Computed values

La$_{2}$Cu$_{3}$Ga$_{4}$Ge (lanthanum copper gallium germanide) (#115), neutral germanium on the copper site (4-fold site), 40-atom supercell, elemental reference states
functional: hybrid DFT (HSE06)
remark: doubtful: it includes the strain energy of another functional's geometry
E$_{form}$: -0.01 eV